DFT results

| Crystal | Space group | Case | Theory | Remark | Result |
|---|---|---|---|---|---|
| NbO(AsO4) | P4/n, no. 85 | self-localized electron | r2SCAN meta-GGA | - | stabilisation energy of the self-trapped state 0.21 eV; trap level below the conduction band edge 0.76 eV; lattice distortion energy 0.55 eV |
| Ba5SrO6 | C2/m, no. 12 | self-localized electron | r2SCAN meta-GGA | no self-trapped carrier was found | stabilisation energy of the self-trapped state 0.00 eV |
| Li2MgSi | P-43m | self-trapped electron | r2SCAN meta-GGA | no self-trapped carrier was found | stabilisation energy of the self-trapped state 0.00 eV |
| KSc2F7 | Cmmm, no. 65 | hole self-trapping | r2SCAN meta-GGA | - | stabilisation energy of the self-trapped state 1.97 eV; energy level above the valence band maximum 4.61 eV; lattice distortion energy 2.64 eV |